Sn5Ge3Si4 (No. 1), neutral Ge vacancy defect (VGe) (next to 2 Si and 2 Sn), 24-atom cell, chemical potentials of the pure elements by HSE06 (remark: doubtful: it includes the strain energy of another functional's geometry) → defect formation energy 1.60 eV
Ca2AgAl7 (P4mm), neutral Al vacancy (site 3 of 5), 40-atom cell, from the pure elements by HSE06 (remark: doubtful: it includes the strain energy of another functional's geometry) → defect formation energy 1.08 eV
CsNbP2O8 (C2/m), neutral H interstitial, 36-atom cell, from the pure elements by r²SCAN → defect formation energy 0.73 eV
Ba3Ir4In4 (No. 121), neutral N at an interstitial site (N_i), 33-atom cell, chemical potentials of the pure elements by PBEsol → defect formation energy 0.33 eV
V6Mo5Ir (No. 71), neutral vanadium vacancy defect (Va_V) (8-fold site), 24-atom cell, chemical potentials of the pure elements by MACE-MPA-0 (machine-learned potential) → defect formation energy 3.40 eV
Ca5InGa2 (No. 69), neutral Ca interstitial (Ca_i), 32-atom cell, chemical potentials of the pure elements by r2SCAN+SOC (remark: doubtful: it includes the strain energy of another functional's geometry) → defect formation energy 0.95 eV
ordered Mg0.375Zn0.625O (No. 160), neutral Zn vacancy defect (VZn) (site 4 of 5), 48-atom cell, chemical potentials of the pure elements by optB86b-vdW (remark: doubtful: it includes the strain energy of another functional's geometry) → defect formation energy 5.63 eV
ordered Ga0.875Al0.125Te0.125Se0.875 (No. 156), neutral Ga vacancy defect (VGa) (site 4 of 7), 48-atom cell, chemical potentials of the pure elements by r2SCAN+D3(BJ) → defect formation energy 3.05 eV
ordered Sn0.3125Ge0.3125Si0.375 (No. 156), neutral Sn interstitial (Sn_i), 48-atom cell, chemical potentials of the pure elements by PBEsol → defect formation energy 1.14 eV
Li3ClI2 (No. 44), neutral I vacancy defect (VI), 30-atom cell, chemical potentials of the pure elements by r2SCAN+rVV10 (remark: doubtful: it includes the strain energy of another functional's geometry) → defect formation energy 4.21 eV
AlB6P5As2 (No. 8), neutral Al-on-P antisite defect (AlP) (site 2 of 5), 42-atom cell, chemical potentials of the pure elements by PET-OMat-S (machine-learned potential) → defect formation energy 2.27 eV
HfRh3Ge2 (No. 194), neutral Rh vacancy defect (VRh) (14-fold site), 36-atom cell, chemical potentials of the pure elements by r²SCAN → defect formation energy 1.91 eV
Cd2HgSe2Te (No. 8), neutral Hg-on-Cd antisite defect (HgCd) (next to 2 Se and 2 Te), 36-atom cell, chemical potentials of the pure elements by r2SCAN+D4 → defect formation energy 0.88 eV
SrAgIn2Sn (No. 107), neutral Ag interstitial (Ag_i), 25-atom cell, chemical potentials of the pure elements by PBEsol → defect formation energy 1.38 eV
GdAl2Si2 (No. 164), neutral Si vacancy defect (VSi), 30-atom cell, chemical potentials of the pure elements by PBEsol → defect formation energy 1.89 eV
MgSc2Zn (P4/mmm), neutral Zn-on-Sc antisite, 32-atom cell, from the pure elements by PET-OMat-S (machine-learned potential) → defect formation energy 0.37 eV
K4AuCuAs2 (C2/m), neutral Cu vacancy, 32-atom cell, from the pure elements by r2SCAN+SOC (remark: doubtful: it includes the strain energy of another functional's geometry) → defect formation energy 0.94 eV
Ca2Zn4AlGe3 (No. 115), neutral Ge vacancy defect (VGe) (4-fold site), 40-atom cell, chemical potentials of the pure elements by PBEsol → defect formation energy 1.29 eV
NaLi2AcP2 (No. 164), neutral Li vacancy defect (VLi), 54-atom cell, chemical potentials of the pure elements by r²SCAN → defect formation energy 1.86 eV
ordered AlP0.5As0.5 (No. 160), neutral As-on-P antisite defect (AsP) (site 3 of 4), 48-atom cell, chemical potentials of the pure elements by HSE06 (remark: doubtful: it includes the strain energy of another functional's geometry) → defect formation energy 0.15 eV
Nb14ZnSn (No. 123), neutral Nb vacancy defect (VNb) (site 1 of 5), 32-atom cell, chemical potentials of the pure elements by PBEsol → defect formation energy 2.08 eV
Ca2Mg2CuP3 (No. 194), neutral Mg-on-Cu antisite defect (MgCu), 48-atom cell, chemical potentials of the pure elements by PBEsol → defect formation energy 0.80 eV
Ti4AlSiC2 (P-6m2), neutral C interstitial, 32-atom cell, from the pure elements by HSE06 (remark: doubtful: it includes the strain energy of another functional's geometry) → defect formation energy 1.54 eV
Rh3NiAl6 (No. 156), neutral Ni-on-Rh antisite defect (NiRh) (site 2 of 3), 30-atom cell, chemical potentials of the pure elements by r²SCAN → defect formation energy 0.65 eV